Computed values

KTlCl4 [I41/a] was studied in HSE06 with spin-orbit coupling where it matters, at 300 K, where its electron density-of-states effective mass (HSE06) equals 0.66 m_0.